SiO2 [Cc], (010) surface, 13.2 Å film / PBE+D3(BJ) / electron affinity χ 5.06 eV; vs experimental value: SiO2 (phase not stated): electron affinity = 0.9 eV
B2 ScAl, (110) face, 21.3 Å thick / WC / electron work function 3.70 eV
PtSb2 [P-3m1], (10-10) surface, 10.4 Å film / GGA-PBE / density of electronic states g(E) within roughly 0.2 eV on either side of the Fermi level 0.453 states/eV per atom
Ga₄Al₂As₅Sb [Pm] / LDA / calculated E_LUMO − E_HOMO 0.056 eV
Li₂F [P3̄m1], (112̄0) face, 5.8 Å thick / RPBE / density of electronic states g(E) within roughly 0.2 eV on either side of the Fermi level 0.153 states/eV per atom
TiO₂(B) [C2/m], (110) face, 10.6 Å thick / HSE / electron affinity χ 3.89 eV; vs experimental value: TiO2 (phase not stated): electron affinity = 4.8 eV (single crystal, (110) face, derived from measured work function minus bulk Fermi level depth, UPS and conductivity)
NiAs-type NiS, (112̄0) face, 3.4 Å thick / r²SCAN / electron work function 5.08 eV
ScNi₂Si₂ [I4/mmm], (100) face, 7.6 Å thick / GGA-PBE / electron work function 4.43 eV
corundum-type In2O3 [R-3c], (0001) surface, 7.3 Å film / rVV10 / valence band maximum below the vacuum level 6.62 eV; vs experimental value: In2O3 (Ia-3): ionisation energy = 8.15 eV
WMoTe4 [C2/m], sheet, 2 layers / PBE+D3(BJ) / mean nearest-neighbour (NN) spacing 2.720 Å / geometric thickness (center to center of the outermost atoms) 10.51 Å / average spacing between adjacent layers 6.859 Å
Sn2SSe [Amm2], sheet, 4 layers / GLLB-SC / calculated band gap 0.96 eV
SnGe [P63mc], (10-10) surface, 3.7 Å film, hydrogen-capped / r²SCAN / surface energy referenced to the bulk and molecular H₂ 0.345 J m-2